{"formula": "Ru", "sg": "P63/mmc", "case": "P trapped at a vacancy, vacancies in equilibrium, under 1 bar each of PH3 and H2, if no compound forms", "xc": "PBEsol on rescaled r²SCAN geometries", "remark": "not checked against measurements; beyond the dilute limit, so only a formal value", "log₁₀ solubility of P (P/host atomic ratio) at 100 °C": 2.1, "log₁₀ solubility of P (P/host atomic ratio) at 400 °C": 2.1, "log₁₀ solubility of P (P/host atomic ratio) at 800 °C": 2.2}
{"formula": "amorphous SiO2 with 4.1 OH per nm²", "case": "reaction [CHO2]* + Hf(NMe2)4 → NMe2* + [CHO2]Hf(NMe2)3 (Hf(NMe2)4 = tetrakis(dimethylamido)hafnium) at a full inhibitor layer of HCOOH (bound by HCOOH + OH* → CHO2* + H2O; 4.1 per nm²), less one molecule per cell,, 1.45 nm² cell, gas at 10 Pa", "xc": "transition-state theory on optB88-vdW//r²SCAN+rVV10", "remark": "not checked against measurements; a higher saddle may lie on the way; one patch of a glass that a learned potential made; the slab has a lower form; with estimated vibrations", "log10 of the forward rate constant from the adsorbed state (s⁻¹) at 250 °C": 4.3}
{"formula": "Ti single atom + V_Se(top) + V_Se(bottom), same column, in free-standing 1H-MoSe₂ monolayer", "case": "TS for passing through the sheet", "xc": "r²SCAN+rVV10", "ΔE_def(sheet) [eV]": 4.88}
{"formula": "a free-standing (010) film of 6 cation layers cut from monoclinic (P21/c) ZrO2", "case": "with 1 NH3 taken up on each face per 27 Å² cell", "xc": "r²SCAN on r²SCAN+rVV10 geometries", "remark": "not checked against measurements; sensitive to the arrangement of H", "absolute vacuum-level difference between the two surfaces [eV]": 0.00}
{"formula": "reduced-density amorphous InGaZnO₄ (ρ = 5.24 g cm⁻³)", "case": "O vacancy (charge +1; the missing O was bonded to 2 In and 1 Zn; nearest metals Zn at 1.9 Å, In at 2.3 Å, In at 2.5 Å, Ga at 3.1 Å and Ga at 3.8 Å)", "xc": "HSE06 on r²SCAN geometries", "remark": "not checked against measurements; a learned potential made the glass; this form is never the stable one in HSE06", "second-moment width √M_2 of the full In, Ga and H ESR hyperfine envelope [mT]": 48.1, "standard deviation of the full EPR spectrum due to In, Ga and H hyperfine splittings excluding the largest-contributing nucleus [mT]": 21.7, "normalized participation ratio of the spin density (~170-atom cell)": 0.034}
{"formula": "gas-phase dissociative electron attachment e⁻ + NbMe4 → NbMe3 + CH3⁻", "xc": "r²SCAN-D4//ωB97X-D3(BJ)", "remark": "not checked against measurements", "thermochemical onset at 0 K [eV]": 2.86}
{"formula": "Zn-Nb co-doped wurtzite GaN with 25% Zn and 12.5% Nb on the cation sites", "case": "fully relaxed, one Ga₃₀Zn₁₂Nb₆N₄₈ SQS, lowest unconstrained polarization switching pathway found for 48 f.u.", "xc": "DFT-r2SCAN", "remark": "not checked against measurements", "energy barrier for polarization reversal [meV per formula unit]": 81.1}
{"formula": "acid dissociation [Co(C₆H₅N₃)(H₂O)₅]²⁺ ⇌ [Co(C₆H₄N₃)(H₂O)₅]⁺ + H⁺ in water", "case": "ligand, in any protonation state: benzotriazole", "xc": "LC-ωPBE-D3(BJ)/SMD//B3LYP-D4 with no outer waters and a literature proton hydration energy", "remark": "the same calculation in ωB97M-V/SMD missed its lab check; the method's mean absolute error on like measurements is 4.1 log units", "acid dissociation exponent at 25 °C": 7.8}
{"formula": "polar orthorhombic (Pca21) HfO2 with Sc on 6.25% of the cation sites, compensating vacancies on 1.56% of the O sites and uncompensated vacancies on 3.12% of the O sites", "case": "stress-free, one quasi-random Hf30Sc2O61 cell, uniform polarization reversal with the polar and spacer layers swapping roles", "xc": "DFT-r2SCAN", "remark": "the same calculation in r2SCAN+rVV10 missed its lab check; real films switch at far lower fields", "theoretical intrinsic coercivity from the steepest slope of the polarization-reversal path, forward [MV/cm]": 15.4, "intrinsic coercive field from the maximum slope of the switching path, backward [MV/cm]": 10.2}
{"formula": "gas-phase formation of a rearranged OAc⁺ ion via e⁻ + Fe(OAc)₂ → Fe(OAc) + OAc⁺ + 2e⁻", "xc": "r²SCAN-D4//ωB97X-D3(BJ)", "remark": "not checked against measurements; a ground state's spin is unsure", "thermochemical onset at 0 K [eV]": 12.52}
{"formula": "wurtzite Al₀.₆₇Sc₀.₃₃N(0001) film sandwiched between V-terminated VN(111) electrodes under short-circuit conditions", "case": "thickness = 8 cation planes, lower-concentration cation in ordered zigzag chains, misfit strain applied to the rock-salt VN electrodes, abrupt interfaces and a single domain assumed", "xc": "LDA on r²SCAN+rVV10 geometries", "remark": "not checked against measurements; an electrode reconstructed", "out-of-plane E-field in the film (negative if depolarizing) [MV/cm]": 3.8}
{"formula": "rutile titanium dioxide", "sg": "P4₂/mnm, No. 136", "case": "Al on the Ti site (AlTi), charge 0, spin 1/2, about C1 symmetry, nucleus: Ti with 6 O at 1.82 to 2.16 Å, 2.16 Å from the atom with the most spin", "xc": "DFT-HSE06", "principal titanium-47 hyperfine parameter closest to zero [MHz]": 2.42, "intermediate-magnitude principal value of the ⁴⁷Ti hyperfine tensor [MHz]": 2.74, "⁴⁷Ti hyperfine matrix eigenvalue with the largest absolute value [MHz]": 3.10, "core correction A_1c to the isotropic ⁴⁷Ti HFCC [MHz]": -0.73}
{"formula": "S_ad on free-standing ML 2H-MoSe₂", "xc": "DFT-HSE06", "remark": "not checked against measurements", "binding energy of the free neutral atom to the sheet (positive if bound) [eV]": 1.46}
{"formula": "the aqueous conversion of [In(NH3)(H2O)5]³⁺ (octahedral, singlet) to [In(NH3)(H2O)6]³⁺ (pentagonal bipyramidal, singlet)", "case": "balanced by liquid water", "xc": "ωB97M-V/SMD//B3LYP-D4 with 12 explicit outer waters and a learned potential's vibrations", "remark": "not checked against measurements; unsure by about 10 kJ/mol", "ΔG⦵ at 25 °C [kJ mol⁻¹]": 20.0}
{"formula": "two-atom system of uncharged C and Zr in free space", "case": "ΔE = E_pair − ΣE_atom, lowest electronic state identified", "xc": "scalar-relativistic LDA", "remark": "not checked against measurements", "interaction energy at a separation of 1.5 Å [eV]": -5.294}
{"formula": "gas-phase reaction ZnFCl → ZnF + Cl", "xc": "PBE0-D3(BJ)", "BDE at 298 K [kJ mol⁻¹]": 420.8, "entropy of reaction at 298 K and 1 bar [J/(mol K)]": 129}